{"formula": "vitreous TiSi2O6", "case": "one Kr atom, at one cell's bottleneck, in a ring of 3 Ti, 4 Si and 7 O atoms, centred 2.19 Å from the nearest atom of the undisturbed glass, closest contact Kr to O 2.66 Å, at the transition state", "xc": "r2SCAN+rVV10", "remark": "a learned potential made the glass", "highest harmonic frequency of the guest (host atoms fixed) [cm⁻¹]": 190, "2nd highest guest harmonic frequency in the frozen-host approximation [cm⁻¹]": 140}
{"formula": "O interstitial defect near the SiO2–GaN(1-100) interface", "case": "amorphous SiO2 layer, 0.5 Å away from interface 1, bonded to 2 silicon atom(s) when the charge is 0 and 2 when it is -2", "xc": "TASK", "remark": "one site in one model; a metastable level in HSE06; the defect moves or rebonds away from this site; the same calculation in HSE06 missed its lab check", "E(0/-1) − EV, with EV of GaN [eV]": 2.64}
{"formula": "adsorbate-free MgO(100)", "case": "one impact of a neutral 25 eV Ar atom, θ = 0°, impact parameters 1.09 Å to the topmost O and 1.11 Å to the topmost Mg, T = 0 K, depth z positive into the slab from the highest host atom, z < 0 above it", "xc": "r2SCAN molecular dynamics", "remark": "the total energy wasn't well conserved; one trajectory, not a mean", "potential energy change ΔV at 38.1 fs along the trajectory [eV]": 12.32, "potential energy change ΔV at 79 fs along the trajectory [eV]": 19.39, "potential energy change ΔV at 129.9 fs along the trajectory [eV]": 11.10, "potential energy change ΔV at 154.5 fs along the trajectory [eV]": 7.97, "potential energy change ΔV at 165.7 fs along the trajectory [eV]": 7.47, "potential energy change ΔV at 188.1 fs along the trajectory [eV]": 7.78}
{"formula": "single Cs atom on freestanding 1H-MoTe2 monolayer with an Te divacancy formed by removing the top and bottom Te atoms of one column", "xc": "HSE06+rVV10 on r2SCAN+rVV10 geometries", "remark": "the same calculation in r2SCAN+rVV10 missed its lab check", "E_sheet + E_free atom − E_sheet+atom at the most stable site [eV]": 2.91, "ETS − E_free atom for penetration through the sheet [eV]": -1.77, "energy of the most strongly bound site measured from the adatom state on the pristine sheet [eV]": -1.12, "relative energy of the pass-through transition state (zero: adatom on pristine sheet) [eV]": 0.02}
{"formula": "pre-reaction complex of the gas-phase protolysis Sc(NH2)Br2 + NH3 → Sc(NH2)2Br + HBr", "case": "singlet spin state", "xc": "r2SCAN-D4//ωB97X-D3(BJ)", "remark": "not checked against measurements", "H_rel (298 K, separated reactants as zero) [kJ/mol]": -134.7}
{"formula": "bare (0001) β-Si3N4", "case": "Zr atom (bonded to 4 N, and to 3 N of the surface) of intact adsorbed Zr(NEtMe)4, surface coverage 0.67 nm⁻²", "xc": "HSE06 ΔSCF on r2SCAN+rVV10 geometries", "remark": "not checked against measurements; the surface is metastable, as it has a lower form; partly dissociated, with a bond stretched by over 18%; less sure for a transition metal in a compound", "core-level Zr 3d5/2 binding-energy shift (relative to Zr bonded to 4 N in gaseous Zr(NEtMe)4) [eV]": 2.01}
{"formula": "c-Si", "case": "substitutional gallium atom paired with a substitutional gallium atom, total magnetic moment 0 μB for q = 0 and 1 μB for q = -1", "xc": "HISS", "remark": "such barriers missed their lab check, and real ones can be far lower", "ΔEb for e⁻ capture (Marcus), initial charge state 0 [eV]": 0.08, "Marcus barrier height for hole trapping at the defect with charge -1 [eV]": 0.08}
{"formula": "gas-phase protolysis Ti(CH3)2Cp2 + HCOOH → Ti(HCOO)(CH3)2Cp + CpH", "xc": "ωB97X-D3(BJ)", "H-C bond length in the second product (bond formed by the reaction) [Å]": 1.11, "BO_Mayer(H–C) of the new bond in product 2": 0.92}
{"formula": "Cl at the Ru(0001)/N-terminated WC-type TaN(0001) coincidence interface", "case": "one impurity atom per 1.01 nm², near-coincidence match of 16:13 surface cells, in-plane rotation 13.9°, misfit accommodated by straining TaN 2.2% and 2.2%", "xc": "GGA-PBEsol", "remark": "the same calculation in r2SCAN missed its lab check; an idealized interface, with no sites tried inside the TaN; the fracture surfaces are metastable", "Rice-Wang change in work of separation per solute atom, solute on the TaN fracture surface (negative if embrittling) [eV]": -4.81}
{"formula": "Y,Ta co-doped antipolar orthorhombic Pbca HfO2 with 6.25% Y and 6.25% Ta on the cation sites", "case": "in-plane cell vectors of the polar phase's (001) plane scaled by 0% biaxial strain, own orientation of lowest energy, one special quasi-random Hf28Y2Ta2O64 cell", "xc": "HSE06 on r2SCAN+rVV10 geometries", "remark": "not checked against measurements", "theoretical band gap (counting any defect levels) [eV]": 5.41}
{"formula": "*CCCH2CH2C(O)O + *O → *CCCH2CHC(O)O + *OH on Ir(100)", "xc": "rev-vdW-DF2", "remark": "this method missed its lab check; the barrier may be too low, as DFT didn't follow the whole path", "E_act vs. separately adsorbed reactants [eV]": 1.29}
{"formula": "α-cristobalite SiO2(101) with 4.9 single silanols per nm²", "case": "band of the bend of OH bonded to Hf (one mode per cell) at the reacting site before the step Hf-O-H* + SiMe3(NMe2) → Hf-O-SiMe3* + HNMe2 (earlier: HfCl4 binds at O-H and loses Cl as HCl, then H2O replaces the grafted group's Cl with OH, releasing HCl (three times)), 1.6 nm² cell", "xc": "GGA-PBEsol", "remark": "not checked against measurements; less sure, as it couples to atoms that were held", "absolute IR intensity A per cell (E-field perpendicular to the surface) [km/mol]": 12}